First-principles data

## near-interface V_O–F defect in the Al₂O₃/GaN(0001) stack, 4.8 Å deep in a-Al₂O₃ on Ga-face GaN (0001), interface 1
r²SCAN results
remark: one site in one model; shallow levels aren't counted
charge state stable throughout the band gap of GaN: 1 e

## an N dangling bond (backed by two Si) with added H near the interface of Si3N4 on the polar faces of GaN, 2.7 Å into the amorphous Si3N4 from interface 1, the Ga face, (0001), of GaN against Si3N4
HISS results
remark: one site in one model; shallow levels aren't counted; a lower structure may be missing; a form with H as a separate proton is probably lower
charge state stable throughout the band gap of GaN: 0.00 e

## Ga on Si's site near the interface of SiO2 on the polar faces of GaN, 5.9 Å into the amorphous SiO2 from interface 1, the Ga face, (0001), of GaN against SiO2, at a site bonded to 4 O
TASK results
remark: one site in one model; shallow levels aren't counted
charge state stable throughout the band gap of GaN: -1 e